the reaction Al(C2H5)2(dmap)* → Al(C2H5)2* + dmap* on Al-terminated θ-CuAl2(001) (dmap: 1-dimethylamino-2-propoxide) was studied in rev-vdW-DF2 (remark: this method missed its lab check; the barrier may be too low, as DFT didn't follow the whole path; the barrier may be far too high, as the path may not begin at the reactant's lowest pose; an earlier saddle may be higher), where its transition-state energy relative to the adsorbed reactant equals 1.36 eV and its transition-state energy referenced to the vapor-phase reactant equals -0.44 eV.
the bond scission of adsorbed CH3C(O)NC that gives CH2C(O)NC* and H* on ruthenium (10-15) was studied in RPBE//rev-vdW-DF2, where its transition-state energy relative to the adsorbed reactant equals 0.61 eV.
the reaction cyclo[CH2CH2CHCHCH]* → CpH* + H* on Si-terminated TiSi(210) (axes b < c < a) was studied in rev-vdW-DF2 (remark: this method missed its lab check), where its transition-state energy relative to the adsorbed reactant equals 0.63 eV.
cyclo[C(CH)CCHCHCH]_ads → cyclo[C(C)CCHCHCH]_ads + H_ads at the Al/Sc-terminated Al3Sc(111) surface was studied in optB88-vdW//rev-vdW-DF2 (remark: the same calculation in rev-vdW-DF2 missed its lab check), where its transition-state energy relative to the adsorbed reactant equals 1.34 eV.